Computed values

compound  space group  case  functional  remark  computed Eg [eV]
IrPtGe₄  -  (110)-oriented slab, approx. thickness 8 Å, Ru instead of the outermost Ir  PBEsol  -  0.0
Au₆In₂Sn  C2/m  -  HSE06  -  0.0
Ca₂Au₃Zn₆  P-62m  (10-10)-oriented surface, 13.2 Å thick film  HSE06  -  0.0
Zr₄PtSi  P4/mcc  (101)-oriented surface, 4.2 Å thick film  r2SCAN  -  0.0
Co₂Ag₂Cu  C2/m  (001)-oriented surface, 5.5 Å thick film  HSE12s  -  0.0
YScTa₂Ir₄Sb₂P₂  Pm  -  HSE06  -  1.2
FePt₂Ni₂  R3m  (11-20)-oriented surface, 9.3 Å thick film  r2SCAN+rVV10  -  0.0
Bi3SbO2S4  Cm  -  WC  -  0.9
HfZr₂N  R-3m  -  HSE06  -  0.0
Zr₄CoPd  P4/mcc  (110)-oriented surface, 9.1 Å thick film  HSE06  -  0.0
Cr₄Fe₈AlGa₃  P-43m  -  PBEsol  doubtful  0.0
ordered GaSb₀.₈₇₅P₀.₁₂₅  P3m1  -  B3LYP  -  0.8
ordered Hf₀.₂₅Zr₀.₇₅Se₂  P1  -  LAK  -  1.1
Co5CuAl6  Cmmm  -  HSE06  -  0.0
CaNbO₄  P-1  (110)-oriented surface, 11.2 Å thick film  PBEsol  -  2.9
TaWS₄  Pmmn  two-dimensional (2D) nanosheet, 2 monolayers  rVV10  -  0.0